Simulation summary

When an N atom (in C8H18N2W; bonded to C and W) of the adsorbed product of the step O-H* + O-W(NtBu)2(NMe2)* → (O)2W(NtBu)2* + HNMe2 (earlier: W(NtBu)2(NMe2)2 binds at O-H and loses NMe2 as HNMe2) on amorphous InGaZnO4 surface at a coverage of 6.9 OH per nm² (coverage 0.86 per nm²) is calculated with r2SCAN on r2SCAN+rVV10 geometries (remark: one small patch, and a learned potential made the glass; the surface is metastable, as it has a lower form; the product may have lower forms), the ground-state Bader charge of N is -1.19 e, the final-state Bader charge of N, including the core-hole charge is -1.08 e and the increase in the adsorbate's Bader electron population with the core hole (an overestimate of the charge transfer) is 0.35.
When the gas-phase silylation reaction Ru(CH2CHCH2)2(cod) + SiH4 ⟶ Ru(CH2CHCH2)(SiH3)(cod) + CH3CHCH2 (cod: 1,5-cyclooctadiene) is calculated with ωB97M-V//ωB97X-D3(BJ), the Eckart κ(T) for the highest transition state at T = 100 °C is 1.2, the Eckart κ(T) for the highest transition state at T = 200 °C is 1.1, the Eckart κ(T) for the highest transition state at T = 300 °C is 1.1 and the Eckart κ(T) for the highest transition state at T = 400 °C is 1.1.
We ran rev-vdW-DF2 on SiH2Cl2 adsorbed on Ru/Si-terminated CsCl-type RuSi(110) precovered with 6.2 CO per nm² (0.97 nm² cell) and found that its net adsorbate charge (Bader partitioning of the electron density) is -0.03 e, its adsorption-induced work function change is -0.05 eV and its highest harmonic wavenumber of the adsorbate is 1705 cm^-1.
When the second transition state in the aqueous oxidation of the Si-Si bond of SiF3-Si(SiH3)2GeH3 (a cluster model of SiGe) by peracetic acid (3 further explicit waters, etchant at 1 mol/L, multistep oxidation; at this point: Si-O forms, Si-Si breaks, O-O breaks and H transfer) is calculated with ωB97M-V/SMD//B3LYP-D4, the WBI(Si–Si_leaving) is 0.68, the IAO charge on the central Si atom is 1.75 e and the partial charge on the leaving silicon from intrinsic atomic orbital analysis is -0.17 e.
When an added Rh atom in a-Ta2O5 (charge +3, Fermi level at mid-gap, mean over cells' lowest sites) is calculated with PBEsol on r2SCAN geometries (remark: not checked against measurements; a learned potential made the glass), the solution energy with respect to elemental bulk Rh is 1.64 eV and the incorporation energy relative to an isolated Rh atom is -5.03 eV.
When the band of the Ru-C stretch of CH bonded to two C and Ru (mixed with the skeletal bend at CH bonded to two C and Ru; the higher in wavenumber of 2 such; one mode per cell) at the reacting site after the step Ru(chd)(CO)3 → Ru(chd)(CO)2* + CO (chd = 1,3-cyclohexadiene) on OH-terminated α-Al2O3(0001) with 15.3 bridging OH nm⁻² (1.4 nm² cell) is calculated with PBEsol (remark: not checked against measurements; the product may have lower forms; less sure, as it couples to atoms that were held), the IR band intensity per simulation cell (electric field along the surface normal) is 0.1 km/mol.
When a surface Hf atom (bonded to 6 O, and to C of the adsorbate; 3.8 Å below the adsorbate-free surface's top heavy atom) beside intact adsorbed CF2 on amorphous HfO2 surface at a coverage of 6.7 OH per nm² (coverage 0.84 per nm²) is calculated with r2SCAN ΔSCF on r2SCAN+rVV10 geometries (remark: its lab check passed, but had no case like this; one small patch, and a learned potential made the glass; partly dissociated, with a bond stretched by over 18%; its calibration, in a metal, may not carry over; at best metastable, as a reacted form is lower; a bond of the surface opens; less sure for a transition metal in a compound), the BE(Hf 4f7/2) relative to E_vac of the surface prior to adsorption (single-line experimental calibration) is 20.52 eV.
We ran DD-RSH-CAM on titanium at the arsenic position in α-diarsenic tritelluride (on the 4i site with 6 Te neighbours at a mean 2.87 Å) (remark: a charge may not be stable; a further charge may be stable; this method missed its lab check) and found that its maximum stable charge state, q_max is 1 e and its lower end of the stable charge-state range is 0.00 e.
When a complex of a tellurium vacancy and a tellurium vacancy in zincblende cadmium(II) telluride (charge +2, atom: Te with 4 Cd at 2.78 to 2.92 Å, 4.6 Å from the defect) is calculated with r²SCAN, the ground-state Bader charge of Te is -0.59 e and the change in Te Bader charge relative to the perfect crystal is 0.01 e.
When the TiSi2(111) surface reaction Si3H8* → SiH3SiH2SiH2* + H* (C54 structure, Si-terminated slab, 15.4 at./nm² of preadsorbed F) (1.36 nm² cell) is calculated with r2SCAN+rVV10//rev-vdW-DF2 (remark: the same calculation in rev-vdW-DF2 missed its lab check on clean surfaces' barriers; the layer has a lower arrangement that the search missed; the surface itself rearranges; counts from the reactant's rearranged layer; may include a further rebuilding of the surface; it binds differently on the clean surface), the transition-state energy relative to that on the clean surface, both referenced to the gas phase is 1.80 eV.
We ran ωB97M-V/SMD//B3LYP-D4 on the aqueous Si(SiH3)3–Cl + H2O reaction (Si–Cl cleavage, cluster model of Si following a halogen etch) (6 further explicit waters, in pure water, direct path with no adduct) (remark: this method missed its lab check) and found that its in vacuo electronic energy contribution to the free energy of activation at 25 °C is 57.3 kJ/mol, its continuum solvation contribution to ΔG‡ at 25 °C is -75.1 kJ/mol, its ΔZPE term of the free-energy barrier ΔG‡ at 25 °C is 1.5 kJ/mol, its thermal enthalpy contribution to ΔG‡ at 25 °C is 0.2 kJ/mol and its −TΔS‡ at 25 °C is 47.8 kJ/mol.
When MoCl4* dissociation to MoCl3* + Cl* on the (112) face of Si-terminated tetragonal MoSi2 carrying 6.5 CH3 per nm² (1.24 nm² cell) is calculated with rev-vdW-DF2 (remark: the layer has a lower arrangement that the search missed; the surface itself rearranges; the layer rearranges into a higher form than its reference, and a lower one may exist; may include a further rebuilding of the surface), the d(Mo–Cl) at the transition state for the bond being cleaved is 2.87 Å, the magnitude of the TS imaginary frequency with the slab atoms held fixed is 55 cm^-1, the Bader charge on the adsorbate in the transition state (net) is -1.34 e and the zero-point energy contribution to the forward activation barrier is -0.01 eV.
We ran r²SCAN on interstitial O near the interface of HfO2/SiO2 on Si0.75Ge0.25(001) strained to Si (0.0 Å into the Si0.75Ge0.25 from interface 1, the upper (001) face of Si0.75Ge0.25 against SiO2, bonded to 2 Si at charge 0, bonded to 2 Si at charge -2, Fermi level at the VBM of Si0.75Ge0.25, against O2 molecules) (remark: one site in one model; its rebonding leaves an atom further out short of a bond; not checked against measurements) and found that its defect formation energy E_f for q = -2 is -0.63 eV.
We ran HISS on an In vacancy near the interface of Al2O3 on In0.5Ga0.5As(110) (7.0 Å into the In0.5Ga0.5As from interface 2, the lower (110) face of In0.5Ga0.5As against Al2O3, at a site bonded to 4 As) (remark: one site in one model; the defect moves or rebonds away from this site; the same calculation in HSE06 missed its lab check) and found that its E_t − E_v (+3/+1), In0.5Ga0.5As is 0.25 eV and its E_t − E_v (+1/-2), In0.5Ga0.5As is 0.59 eV.
We ran RPBE//rev-vdW-DF2 on the reaction Ru(C6H6)(tmm)* → Ru(C6H6)* + tmm* on Ru(0001) precovered with 3.1 tmm per nm² (1.59 nm² cell, tmm: trimethylenemethane) (remark: only an estimate, as no saddle converged) and found that its transition-state energy relative to the gas-phase reactant is 7.77 eV.
When a Zn atom (neighbours O at 2.05, 2.09, 2.09 and 2.21 Å; H at 1.89 Å; nearest metal Ga at 2.90 Å; 1.7 Å from the defect) at an O vacancy holding one H (charge 0; as H on metal; the missing O was bonded to 1 Ga and 2 Zn; nearest metals Zn at 1.7 Å, Ga at 1.8 Å, Zn at 2.1 Å, Zn at 3.1 Å and Zn at 3.2 Å) in a-InGaZnO (In:Ga:Zn = 1:1:4) is calculated with HSE06 on r2SCAN geometries (remark: not checked against measurements; a learned potential made the glass; it may ionize in a larger cell; the isotropic part lacks core polarization; this form is never the stable one in HSE06), the A_iso(⁶⁷Zn) is 27.1 MHz, the smallest-magnitude principal component of the zinc-67 hyperfine interaction is 21.8 MHz, the ⁶⁷Zn hyperfine coupling A_yy (intermediate-magnitude principal value) is 23.4 MHz and the zinc-67 principal hyperfine parameter A of largest magnitude is 36.0 MHz.
We ran rev-vdW-DF2 on CCOH* → CCO* + H* on Ir(100) (remark: not checked against measurements) and found that its surface reaction energy ΔE, each adsorbate in its own cell is -0.44 eV.
When an O vacancy with added H and F near the interface of monoclinic HfO2(001) on amorphous SiO2 (0.7 Å into the monoclinic HfO2 from interface 1) is calculated with HSE06 (remark: one site in one model; a metastable level; this method missed its lab check), the +2/+1 transition energy with respect to the valence-band top of monoclinic HfO2 is 5.09 eV and the +1/0 transition energy with respect to the valence-band top of monoclinic HfO2 is 2.18 eV.
We ran r2SCAN + one-dimensional multiphonon theory with HSE06 coupling on a complex of an oxygen vacancy and an oxygen vacancy in ordered Hf0.5Zr0.5O2 in Pc, monoclinic (on the O site with 2 Hf + 1 Zr neighbours at a mean 2.11 Å and the O site with 2 Hf + 2 Zr neighbours at a mean 2.19 Å, net spin 0 μB at charge +2 and 1 μB at charge +1) (remark: a lower electronic state was found; from an extrapolated curve; near or past the s-wave limit, so it only shows fast capture; such values missed their lab check badly, and real capture can be far faster) and found that its electron capture cross-section σ_n at 300 K via direct multiphonon emission, defect charge q = +2 before capture is 8.9e-14 cm².
When an O atom (bonded to 4 In at 2.09 to 2.56 Å) in a-In-Ga-O (cation ratio In:Ga = 3:1) (defect-free, quenched sample 6) is calculated with LAK on r2SCAN geometries (remark: such values missed their lab check; a learned potential made the glass; the sign means little, as η is near 1), the NQCC C_Q for ¹⁷O is -2.15 MHz.
We ran r²SCAN on monoclinic ZrO2 (P21/c) missing 3.12% of its O atoms, with the resulting vacancies uncompensated (clamped to the polar phase's (111) plane at +2% biaxial strain, in its own lowest orientation, Zr32O62 cell) (remark: not checked against measurements) and found that its energy relative to the polar orthorhombic Pca2_1 film is -9.5 meV per formula unit.
We ran PBEsol on diffusion of the interstitial H along the coincidence interface of Al-terminated θ-CuAl2(001) with N-terminated WC-type TaN(0001) (matched at 3:15 surface cells, rotated by 15°, TaN strained by 0.1% and -3.7%) (remark: the same calculation in r2SCAN missed its lab check; an idealized interface) and found that its migration barrier E_m, [010] direction is 0.74 eV, its migration barrier E_m, [-100] direction is 0.74 eV, its excess migration barrier over bulk for the easiest direction is 0.73 eV and its migration barrier in the easiest direction minus the bulk's, plus the segregation energy is 0.21 eV.
When InGaZnO4 (R3m) with Sc on 6.25% of the Ga sites (7.7×10²⁰ cm⁻³) (crystal with Ga and Zn in separate layers, periodic array of neutral dopants, at the undoped r2SCAN lattice, no spin-orbit coupling) is calculated with LAK on r2SCAN geometries (remark: not checked against measurements), the conduction band velocity renormalization v/v_undoped at the nominal Fermi level for one electron per dopant (corrected for Brillouin-zone folding) is 0.98, the unfolded conduction-band spectral weight at the Fermi level expected for one electron per dopant is 98 %, the fraction of conduction-band weight on scandium at the level one electron per dopant would fill to is 0.4 % and the projected weight of the undoped conduction band on the atom to be replaced, at the level one electron per dopant would reach is 1.0 %.
We ran rev-vdW-DF2 on the surface step SiCH3* + H* → CH4* + Si* on Si-terminated HfSi(210) (axes b < c < a) (remark: a lower path, on which other bonds change too, may exist) and found that its d(C–Si) at the transition state for the bond being cleaved is 2.16 Å, its C-H bond length in the transition state (forming bond) is 1.50 Å, its magnitude of the TS imaginary frequency with the slab atoms held fixed is 1167 cm^-1, its Bader charge on the adsorbate in the transition state (net) is -0.40 e and its zero-point energy contribution to the forward activation barrier is -0.05 eV.
When an excess hydrogen atom in a-Ta4N (mean over cells, at the highest saddle of the easiest endless path) is calculated with r²SCAN (remark: a learned potential made the glass), the r_min from H to the host is 1.84 Å and the H coordination number is 3.3.
When the pre-reaction complex of the gas-phase ligand exchange WH2(O)F2 + BH3 → WH3(O)F + BH2F (singlet) is calculated with ωB97X-D3(BJ), the Mayer bond order for the additional inter-reactant H-B bond is 0.71 and the Hirshfeld charge of the first reactant fragment is 0.09 e.
When a complex of hafnium at the aluminum position and gallium at the aluminum position in wurtzite aluminium nitride (charge 0, spin 1/2, about C1 symmetry, nucleus: Al with 4 N at 1.87 to 1.89 Å, 3.27 Å from the atom with the most spin) is calculated with r2SCAN on HSE06 geometries, the ²⁷Al quadrupolar coupling constant is 1.30 MHz and the net spin within the atom's Voronoi cell is 0.009 electrons.
We ran DD-PBE0 on HSE06 geometries on Ir on Ga's site in zinc-blende GaAs in F-43m (charge 0, spin 1, about Cs symmetry, nucleus: Ga with 4 As at 2.45 to 2.47 Å, 4.04 Å from the atom with the most spin, mean of 3 alike) (remark: the ground state is unsure; the isotropic part lacks core polarization) and found that its A_iso(⁶⁹Ga) is 81.8 MHz and its b(⁶⁹Ga) (axial hf term, A∥ = a + 2b) is 3.20 MHz.
We ran HSE06 on r2SCAN geometries on a Ga atom (bonded to 4 O; 3.71 Å from the defect) at an O vacancy holding one H (charge +1; as H on metal; the missing O was bonded to 4 In; nearest metals In at 2.0 Å, In at 2.0 Å, In at 2.3 Å, In at 3.6 Å and In at 3.6 Å) in a-InGaZnO (In:Ga:Zn = 5:1:3) (remark: such values missed their lab check; a learned potential made the glass) and found that its ⁷¹Ga quadrupole coupling C_Q (eQV_zz/h) is -16.7 MHz.
When germanium diffusing by the vacancy mechanism in trinickel silicide in Pm-3m, cubic (starting from Ge on Ni's site and a vacancy of Ni, whose lowest pair has Ge moved to Si's site) is calculated with PBEsol on r2SCAN geometries (remark: not checked against measurements; the host rearranges differently round the pair and the lone vacancy), the E_b(solute–vacancy), with E_b > 0 for attraction is 0.32 eV.
When Ba-doped monoclinic Hf0.5Zr0.5O2 (P21/c) with Ba on 3.12% of cation sites and charge-compensating vacancies on 1.56% of O sites (clamped to the polar phase's (001) plane at -3% biaxial strain, in its own lowest orientation, one quasi-random Zr16Hf15BaO63 cell) is calculated with LDA (remark: not checked against measurements), the energy relative to the polar orthorhombic Pca2_1 film is -17.0 meV per formula unit.
We ran r2SCAN+rVV10 on Li on Pb's site in rock-salt PbSe in Fm-3m and found that its net atomic charge of Li from Bader analysis, defect charge state -1 is 0.91 e.